Simulation summary

Formula & Symmetry & Case & Functional & Result \\
\hline
HfSe$_6$TaZr & - & neutral missing Se atom ($\mathrm{v_{Se}}$) (next to 1 Hf and 2 Zr) in a sheet, 27-atom cell & PW91 & density of states within about 0.4 eV of the Fermi level 0.398 states/eV per atom \\
CoNb$_2$Ru$_3$Ti$_2$ & Fmmm, #69 & - & DFT-PBE & density of states within about 0.4 eV of the Fermi level 0.729 states/eV per atom; spin polarisation near the Fermi level 16.53 %; largest spin moment on one atom 1.442 μB \\
Ca$_4$Ge$_7$Si & R3m, #160 & - & AM05 & density of states within about 0.4 eV of the Fermi level 0.239 states/eV per atom \\
C$_5$Ti$_4$W & R$\bar{3}$m, #166 & N incorporated on the C sublattice ($\mathrm{N_{C}}$) (site 3 of 3), 20% N & DFT-PBE & density of states within about 0.4 eV of the Fermi level 0.313 states/eV per atom \\
BiFe$_6$Ga & P$\bar{6}$m2, #187 & - & DFT-r2SCAN & density of states within about 0.4 eV of the Fermi level 0.506 states/eV per atom; spin polarisation near the Fermi level -31.48 %; largest spin moment on one atom 2.675 μB \\
spinel Co$_2$CuS$_4$ & - & Si incorporated on the Co sublattice ($\mathrm{Si_{Co}}$), 25% Si & DFT-PBEsol & density of states within about 0.4 eV of the Fermi level 0.457 states/eV per atom \\
hexagonal close-packed Re & - & neutral interstitial Re ($\mathrm{Re_{i}}$), 48-atom cell & DFT-PBEsol & density of states within about 0.4 eV of the Fermi level 0.732 states/eV per atom \\
ZrNbCN & R3m & B substituting for C, 25% B & DFT-PBE & density of states within about 0.4 eV of the Fermi level 0.337 states/eV per atom \\
Fe$_2$Ta & P6$_3$/mmc, #194 & Mn incorporated on the Ta sublattice ($\mathrm{Mn_{Ta}}$), 1 in 12 & DFT-r2SCAN & density of states within about 0.4 eV of the Fermi level 0.811 states/eV per atom; spin polarisation near the Fermi level 15.17 %; net spin moment of the cell 51.48 μB; largest spin moment on one atom 3.522 μB \\
Ir$_6$MoTi$_5$ & Pm, #6 & neutral H at an interstitial site ($\mathrm{H_{i}}$), 24-atom cell & DFT-PBE & density of states within about 0.4 eV of the Fermi level 0.701 states/eV per atom \\
NTi & P6$_3$/mmc, #194 & neutral missing N atom ($\mathrm{v_{N}}$), 48-atom cell & DFT-PBEsol & density of states within about 0.4 eV of the Fermi level 0.383 states/eV per atom \\
CrSeTa$_3$Te$_7$ & - & freestanding sheet & DFT-r2SCAN & density of states within about 0.4 eV of the Fermi level 0.365 states/eV per atom; spin polarisation near the Fermi level 14.75 %; largest spin moment on one atom 2.185 μB \\
Mo3ReS5Se3 & Pm & - & DFT-r2SCAN & density of states within about 0.4 eV of the Fermi level 0.247 states/eV per atom \\
PtCu4 & R-3m & - & WC & density of states within about 0.4 eV of the Fermi level 0.329 states/eV per atom \\
A15 Ti3Hg & Pm-3n & - & DFT-r2SCAN & density of states within about 0.4 eV of the Fermi level 0.976 states/eV per atom \\
Si$_3$Ta$_5$ & Fmmm, #69 & neutral missing Ta atom ($\mathrm{v_{Ta}}$) (4-fold site), 32-atom cell & TPSS & density of states within about 0.4 eV of the Fermi level 0.363 states/eV per atom \\
rock-salt CTa & Fm$\bar{3}$m, #225 & vanadium incorporated on the Ta sublattice, 1 in 16 & DFT-PBEsol & density of states within about 0.4 eV of the Fermi level 0.334 states/eV per atom \\
KNi$_2$Se$_2$ & I4/mmm, #139 & neutral missing K atom ($\mathrm{v_{K}}$), 25-atom cell & DFT-r2SCAN & density of states within about 0.4 eV of the Fermi level 1.078 states/eV per atom \\
TaW & Cmmm & - & DFT-r2SCAN & density of states within about 0.4 eV of the Fermi level 0.708 states/eV per atom \\
Be & P6$_3$/mmc, #194 & - & PW91 & density of states within about 0.4 eV of the Fermi level 0.066 states/eV per atom \\
AsW & P6$_3$mc, #186 & - & DFT (LDA) & density of states within about 0.4 eV of the Fermi level 0.949 states/eV per atom \\
Hf2Ti3N5 & Immm & Se substituting for N (next to 6 Ti), 20% Se & DFT-r2SCAN & density of states within about 0.4 eV of the Fermi level 0.505 states/eV per atom \\
PbSiSn$_2$ & Pmm2, #25 & In incorporated on the Pb sublattice ($\mathrm{In_{Pb}}$), 25% In & PBE+D3(BJ) & density of states within about 0.4 eV of the Fermi level 0.199 states/eV per atom \\
CuOsO3 & R-3c & Ag substituting for Cu, 1 in 8 & DFT-PBE & density of states within about 0.4 eV of the Fermi level 0.698 states/eV per atom \\
Mo$_3$S$_8$Ta & Pmm2, #25 & neutral missing Mo atom ($\mathrm{v_{Mo}}$) (site 3 of 3), 24-atom cell & DFT (LDA) & density of states within about 0.4 eV of the Fermi level 0.258 states/eV per atom \\
GaInSb$_2$ & C222, #21 & - & DFT-PBEsol & density of states within about 0.4 eV of the Fermi level 0.407 states/eV per atom \\
C$_6$Mo$_3$NbTaZr & Pm, #6 & - & DFT-PBE & density of states within about 0.4 eV of the Fermi level 0.422 states/eV per atom \\
La2NiPd3Zn3Ge3 & P3m1 & - & DFT-r2SCAN & density of states within about 0.4 eV of the Fermi level 0.436 states/eV per atom \\
GeSiTi$_2$ & P2/m, #10 & under +1.5% of biaxial strain in the (001) plane (on the ordered crystal's own axes) & DFT-r2SCAN & density of states within about 0.4 eV of the Fermi level 0.556 states/eV per atom \\
CrN$_5$Ta$_2$V$_2$ & P3m1, #156 & - & DFT-r2SCAN & density of states within about 0.4 eV of the Fermi level 0.253 states/eV per atom \\
B$_2$FeZr$_2$ & P4/mbm, #127 & C incorporated on the B sublattice ($\mathrm{C_{B}}$), 12.5% C & DFT-PBE & density of states within about 0.4 eV of the Fermi level 0.444 states/eV per atom; spin polarisation near the Fermi level 15.86 %; net spin moment of the cell 1.197 μB; largest spin moment on one atom 0.514 μB \\
CsCl-type CdSr & - & neutral missing Sr atom ($\mathrm{v_{Sr}}$), 32-atom cell & DFT-PBEsol & density of states within about 0.4 eV of the Fermi level 0.765 states/eV per atom \\